HSE06 on r2SCAN geometries gives an O atom (bonded to 2 Ga and 2 Zn; 2.54 Å from the defect) at an O vacancy holding one H (charge +1; as H on metal; the missing O was bonded to 2 In, 1 Ga and 1 Zn; nearest metals In at 2.1 Å, Zn at 2.2 Å, Ga at 2.2 Å, In at 2.8 Å and Ga at 3.3 Å) in amorphous InGaZnO4 (cooled at 3 K/ps) (remark: such values missed their lab check; a learned potential made the glass; includes a lasting rearrangement of the glass) a C_Q (e²qQ/h) of ¹⁷O of 2.84 MHz.